Calculations on the etch step (*O)3Si(OH) + HF(g) → (*O)3SiF + H2O(g) (HF replacing OH) on OH-covered amorphous SiO₂ (4.1 nm⁻²) (at a site where one Si atom starts bonded to O at 1.60, O at 1.63, O at 1.64, O at 1.64 Å, 1.45 nm² cell) with ωB97M-V//r²SCAN+rVV10 (remark: not checked against measurements; one patch of a glass that a learned potential made; one site of one small amorphous model; the surface is metastable, as it has a lower form) yield an E_ads of the reactant prior to reaction (more negative = stronger binding) of -0.49 eV, a ΔE (separated reactants → separated products) of -0.23 eV, a reaction energy from the separated reactants to the separated products, at the best site found of -0.29 eV, a final-state energy before desorption, relative to the separated reactants of -0.56 eV and a desorption energy of the volatile product of 0.33 eV.

With HSE06-D3(BJ)//r²SCAN+rVV10 with a CCSD(T) cluster correction, we obtain for the etch step (*O)(*Si)(*SiCl)SiCl + HCl(g) → (*Si)(*SiCl)SiCl2···*OH (HCl adding across the Si-O back bond; O inserted in one of its back bonds) on Si(100)-(2×1), with one Cl on each dimer atom (1.18 nm² cell) (remark: not checked against measurements) an E_ads = E(surface + reactant) − E(surface) − E(reactant) of -0.14 eV and a reaction energy from separated reactants to product of 1.28 eV.

Calculations on the reaction SiH2Cl2(g) → SiHCl2* + H* (dissociative adsorption; SiHCl2 goes to the Si atom and H to the C atom) at an atom of a step's edge and the lower terrace's nearest (bare Si and bare C) on otherwise H-covered 4H-SiC(000-1) with bilayer steps (2.62 nm² cell) with RPBE//r²SCAN+rVV10 (remark: not checked against measurements) yield an adsorption energy before reaction, E(adsorbed) − E(separated) of 0.17 eV and a reaction energy relative to the separated reactants of -2.68 eV.

With r²SCAN+rVV10, we obtain for the etch step *Hf + *OH + HCl(g) → *Hf-Cl + H2O(g) (HCl turning OH into H2O) on aminated monoclinic HfO₂(001), with 3.8 bridging NH₂ and 3.8 bridging OH per nm² (1.06 nm² cell) (remark: not checked against measurements; the surface is metastable, as it has a lower form) an E_ads of the reactant prior to reaction (more negative = stronger binding) of -0.31 eV and a reaction energy from the separated reactants to the separated products, at the best site found of 0.69 eV.